DFT results

Within PBEsol, an α-In2Se3-type monolayer of In2SeTe2 (Se-In-Te-In-Te from the bottom) (the polar form is the one with its fourfold metal below, in a form with the polarity reversed, on its own relaxed lattice) (remark: not checked against measurements; rough, as the gap is nearly or fully closed; the gap closes away from the polar form, so it's sensitive to the k-mesh) is found to have an energy relative to the polar form of 19.10 meV per 5-atom cell.
Within PBEsol, an α-In2Se3-type monolayer of Ga2SSe2 (S-Ga-Se-Ga-Se from the bottom) (reversed form, fourfold metal above, in the cell of the polar form with fourfold metal below) (remark: not checked against measurements) is found to have an energy relative to the polar form of 32.20 meV per 5-atom cell and an electrostatic potential step ΔV (upper minus lower vacuum) of 1.485 V.